Computed values

tetragonal Be5GeAs2Se4 (P-4m2) by DD-RSH-CAM with spin-orbit coupling => calculated band-gap energy 2.57 eV
orthorhombic AlNOF4 (Cmcm) by HSE => calculated band-gap energy 4.51 eV
monoclinic BiSbTe4 (Cm), temperature: 600, bands: hse06, carriers: electrons, doping: 19 by perturbation theory (r2SCAN) => electronic dielectric constant supplied to AMSET 22.4
hexagonal Y2BeSi3 (P6/mmm) by r²SCAN => volumetric mass density 4.16 g/cm³, signed distance to the hull of all other phases (positive above) 14 meV per atom, E_coh 5.05 eV/atom, Fermi-level density of states 0.24 per eV per atom
tetragonal magnesium metaborate (I-4), (211) face by r²SCAN (remark: may be polar) => surface formation energy 1.24 J/m²
SnGe2Si5 (R-3m) by HSE => calculated E_g^dir 0.80 eV
rhombohedral dicalcium nitride (R-3m), spin-orbit: if heavy by r²SCAN => ρ_ph(300 K) along the most conductive axis 6.66 uOhm cm, ρ_max/ρ_min over crystal directions 21.10, r2SCAN Ziman electron-phonon resistivity at 77 K, SOC-corrected where applicable 0.86 uOhm cm, r2SCAN phonon-limited temperature coefficient of resistivity α at 300 K with any correction for spin-orbit coupling 0.411 % per K, electron Drude lifetime τ_D at T = 300 K from r2SCAN, with spin–orbit correction if any 63.1 fs, unscreened free-carrier plasma energy (r2SCAN meta-GGA, any SOC correction included) 2.82 eV
NaSbTeO6 (P321), wavelength: 248, thickness: 2000, diameter: 80, bias: 5, gap: HSE06, bands: semilocal by a photodiode's simulation (drift-diffusion, with HSE06's gap and AMSET on r2SCAN's bands) => photodetector bandwidth 6.39 GHz, bandwidth-efficiency product 6.39 GHz, saturation photocurrent density 381.9 A/cm²
hexagonal Rb2K4O (P-6m2) by r2SCAN, for the best-conducting or the mean polarisation => energy of the lowest-lying plasmon mode for the most conducting or the mean polarization 2.99 eV
monoclinic GdLu3O6 (Pm), (401) face by r²SCAN => surface formation energy 1.22 J/m²
trigonal BiTh3Te2 (P-3m1) by r²SCAN => ω_log (r2SCAN) 10.5 meV, twice the first moment of the Eliashberg function α²F(ω) in r2SCAN 27 meV²
monoclinic Cu5HgSn2Te4Se4 (P2), (10-1) face by r²SCAN => workfunction 5.07 eV
tetragonal titanium diantimonide (I4/mcm) by r2SCAN+rVV10 => shear modulus μ 59 GPa, E 146 GPa
monoclinic Si17C18 (Cm) by r²SCAN (remark: without LO-TO splitting) => ω_max(Γ) 968 cm⁻¹
VWTc2 (Fm-3m) by r²SCAN => cell volume per atom 14.4 Å³/atom
tetragonal Ta2VRe2 (I4mm) by the Boltzmann equation for a metal (on r2SCAN's electron-phonon coupling, with PBEsol's spin-orbit correction) => electronic mean free path ℓ at T = 300 K from r²SCAN, with any spin–orbit coupling correction included 35.5 nm, intrinsic (phonon-limited) resistivity ρ_e-ph at T = 300 K (r²SCAN plus SOC correction, if any) 4.98 uOhm cm, electrical resistivity of a square nanowire 8 nm wide at 300 K (r2SCAN, with any SOC correction) 24.5 uOhm cm, electron Drude lifetime τ_D at T = 300 K from r2SCAN, with spin–orbit correction if any 44.5 fs, ρ_max/ρ_min over crystal directions 1.72, ρ_ph(300 K) along the most conductive axis 4.28 uOhm cm
orthorhombic LaSbTe3 (Pnma), (201) face by r2SCAN+rVV10 => surface formation energy 0.43 J/m²
monoclinic GaAl4As5 (P21), temperature: 300 by HSE => component of the lattice thermal conductivity tensor along c at 300 K (DFT-HSE06, BTE) 36.68 W/mK
monoclinic Mg4Ti5N9 (C2/m) by r²SCAN => cell volume per atom 9.7 Å³/atom
monoclinic scandium disilicate (P21/c) by r2SCAN+rVV10 => volumetric mass density 3.45 g/cm³, signed distance to the hull of all other phases (positive above) -32 meV per atom, E_coh 6.94 eV/atom [observed: Sc2Si2O7 (C2/m): density 3.39 g/cm³]
monoclinic Ba3AlN3 (P21/c) by HSE => calculated band-gap energy 2.14 eV
orthorhombic CaCd2(O2)3 (Pbca) by r2SCAN0 => calculated E_g^dir 4.60 eV, volumetric mass density 5.33 g/cm³, signed distance to the hull of all other phases (positive above) 160 meV per atom
orthorhombic NdCrBeB3 (Cmmm), (201) face by r²SCAN => workfunction 3.80 eV
ZnTa2O6 (R3) by HSEsol => calculated band-gap energy 4.93 eV [observed: ZnTa2O6 (Pbcn): band gap 4.36 eV]
monoclinic KHg2NbMo2Te2Se4 (C2) by r2SCAN+rVV10 => formation energy from the elements -0.68 eV/atom
cubic Sr2RuH6 (Fm-3m) by DD-RSH-CAM with spin-orbit coupling => calculated band-gap energy 5.04 eV
hexagonal Ra3GeO (P63/mmc) by r2SCAN+rVV10 => calculated band-gap energy 0.30 eV
LuAgMgTe3 (R3m), temperature: 300 by GGA-PBEsol => κ_L along the c axis at 300 K from the phonon BTE with PBEsol 0.85 W/mK
monoclinic IrSiAs3 (Pc) by r²SCAN => formation energy from the elements -0.30 eV/atom
triclinic LiMoO2 (P-1) by r2SCAN's bands fitted to HSE06's (with spin-orbit coupling) => HSE06+SOC band gap of the bands used 1.66 eV
tetragonal Ta3Os (P4/mmm), (102) face by GGA-PBEsol => surface formation energy 2.91 J/m²
monoclinic Ti2O2N (C2/c) by r²SCAN => cell volume per atom 10.4 Å³/atom